Simulation summary

ordered W$_{0.75}$Mo$_{0.25}$S$_{0.75}$Se$_{1.25}$ (P3m1), 3 GPa by PET-MAD-S 1.6+D3(BJ) (machine-learned potential) (remark: without LO-TO splitting) => ω$_{max}$(Γ) 421 1/cm
BeHg$_{3}$S$_{4}$ (I-42m), +1% biaxial strain in (001), no Poisson relaxation by PBEsol (remark: without LO-TO splitting) => ω$_{max}$(Γ) 486 1/cm
Sn8PbSi (I-4) by PBEsol (remark: without LO-TO splitting) => ω$_{max}$(Γ) 308 1/cm
ordered YIn$_{1.5}$Ga$_{1.5}$Sb$_{4}$ (P3m1) by r2SCAN (remark: without LO-TO splitting) => ω$_{max}$(Γ) 212 1/cm
ordered Sr$_{0.5}$Ca$_{1.5}$SnO$_{4}$ (Pm) by MACE-MPA-0 (machine-learned potential) (remark: without LO-TO splitting) => ω$_{max}$(Γ) 572 1/cm
MoMn2Al (Fm-3m) by MACE-MPA-0 (machine-learned potential) (remark: without LO-TO splitting) => ω$_{max}$(Γ) 348 1/cm
Sc$_{2}$Ru$_{2}$Al (Immm), +1.6% (001) biaxial strain by r2SCAN (remark: without LO-TO splitting) => ω$_{max}$(Γ) 343 1/cm
ScZnGaO$_{4}$ (Imma) by PET-OMat-S (machine-learned potential) (remark: without LO-TO splitting) => ω$_{max}$(Γ) 634 1/cm
BaSr$_{2}$ZrAl$_{2}$O$_{9}$ (P-3m1), +1% (0001) biaxial strain by r2SCAN (remark: without LO-TO splitting) => ω$_{max}$(Γ) 760 1/cm
Cr$_{7}$Ge (Pm-3), +1% (001) biaxial strain by r2SCAN (remark: without LO-TO splitting) => ω$_{max}$(Γ) 327 1/cm
ordered Ga$_{0.6}$Al$_{0.4}$P$_{0.6}$As$_{0.4}$ (R3m) by PBEsol (remark: without LO-TO splitting) => ω$_{max}$(Γ) 445 1/cm
trigonal Se (P3$_{1}$21) by r2SCAN+D3(BJ) (remark: without LO-TO splitting) => ω$_{max}$(Γ) 235 1/cm; vs lab value: highest zone-centre phonon 237 cm⁻¹ (trigonal, A1 mode, Raman scattering)
SrTiNb$_{2}$O$_{8}$ (C2/m), in the SrGeNb$_{2}$O$_{8}$ lattice by HSE06 (remark: without LO-TO splitting) => ω$_{max}$(Γ) 946 1/cm
AuNi$_{2}$Zn (I-4m2), in the AuCu$_{2}$Zn lattice by PBEsol (remark: without LO-TO splitting) => ω$_{max}$(Γ) 201 1/cm
MgYZnGa (F-43m), in the MgYAuGa lattice by PBEsol (remark: without LO-TO splitting) => ω$_{max}$(Γ) 209 1/cm
ordered SrZr$_{0.5}$Ti$_{0.5}$O$_{3}$ (C2/m), -0.8% (001) biaxial strain by r2SCAN (remark: without LO-TO splitting) => ω$_{max}$(Γ) 827 1/cm
ordered Cd$_{0.25}$Zn$_{0.75}$S$_{0.75}$Se$_{0.25}$ (P3m1) by Stillinger-Weber (force field) (remark: without LO-TO splitting) => ω$_{max}$(Γ) 453 1/cm
ordered Sn$_{0.4}$Si$_{0.6}$ (R3m) by PBEsol (remark: without LO-TO splitting) => ω$_{max}$(Γ) 452 1/cm
ThCdNAs (R-3m), uniaxial strain ε = +1.5% along [11-20] by r2SCAN (remark: without LO-TO splitting) => ω$_{max}$(Γ) 542 1/cm
TiTaNbAl9 (Fmm2) by MACE-MPA-0 (machine-learned potential) (remark: without LO-TO splitting) => ω$_{max}$(Γ) 372 1/cm
BeZn$_{3}$Te$_{4}$ (P-43m), +1.5% biaxial strain in (111), no Poisson relaxation by PBEsol+D3(BJ) (remark: without LO-TO splitting) => ω$_{max}$(Γ) 438 1/cm
MgLu$_{3}$C (Pm-3m) by r2SCAN (remark: without LO-TO splitting) => ω$_{max}$(Γ) 310 1/cm
HfAg5 (P4/mmm) by HISS (remark: without LO-TO splitting) => ω$_{max}$(Γ) 156 1/cm
SrZrSb (I4/mmm) by r2SCAN (remark: without LO-TO splitting) => ω$_{max}$(Γ) 196 1/cm